Formula; Symmetry; Functional; Result
monoclinic Ag2F14ZnZr2; C2/m, No. 12; HSE06; calculated least direct gap 3.04 eV
orthorhombic AgCsRbSb; Ama2, No. 40; r2SCAN+rVV10; "calculated least direct gap 1.49 eV; calculated band gap with spin-orbit coupling 1.47 eV"
monoclinic FeN3NaU; P21/m, No. 11; HSE06; calculated least direct gap 2.36 eV
orthorhombic BeHgSe2; Pna21, No. 33; HSE06; "calculated least direct gap 1.92 eV; calculated band gap with spin-orbit coupling 1.79 eV; calculated least direct gap with spin-orbit coupling 1.79 eV"
orthorhombic Br4In3Tl; Cmmm, No. 65; HSE06; "calculated least direct gap 1.63 eV; calculated band gap with spin-orbit coupling 1.52 eV; calculated least direct gap with spin-orbit coupling 1.52 eV"
orthorhombic Ba3Bi3Sc; Cmce, No. 64; HSE06; "calculated least direct gap 1.24 eV; calculated band gap with spin-orbit coupling 0.91 eV; calculated least direct gap with spin-orbit coupling 0.91 eV"
monoclinic O8P2SiSr; C2/m, No. 12; HSE06; "calculated least direct gap 7.64 eV; calculated band gap with spin-orbit coupling 7.49 eV"
rhombohedral InIrSe3; R-3, No. 148; r2SCAN; "calculated least direct gap 0.79 eV; calculated band gap with spin-orbit coupling 0.74 eV"
CsNaBe2F6; C2/c; r2SCAN; calculated least direct gap 7.75 eV
BaSr4Au2O8; I4/mmm; GW (G₀W₀@r2SCAN); "calculated least direct gap 3.35 eV; quasiparticle weight at valence top 0.76; quasiparticle weight at conduction bottom 0.81; calculated band gap with spin-orbit coupling 3.31 eV; calculated least direct gap with spin-orbit coupling 3.31 eV"
tetragonal Ba2O6SnV; I4/mmm, No. 139; HSE06; "calculated least direct gap 2.81 eV; calculated band gap with spin-orbit coupling 2.81 eV"
rhombohedral AsBr3S24; R3m, No. 160; r2SCAN+rVV10; calculated least direct gap 2.57 eV
Mg4GeSe6; Cc; r2SCAN+rVV10; calculated least direct gap 1.54 eV
orthorhombic Ba2F2O; Ibam, No. 72; HSE06; "calculated least direct gap 4.36 eV; calculated band gap with spin-orbit coupling 4.30 eV"
rhombohedral B2Cs2HfO6; R-3m, No. 166; r2SCAN+rVV10; "calculated least direct gap 4.47 eV; calculated band gap with spin-orbit coupling 4.46 eV"
orthorhombic MnNaO4V; Cmcm, No. 63; HSE06; calculated least direct gap 3.82 eV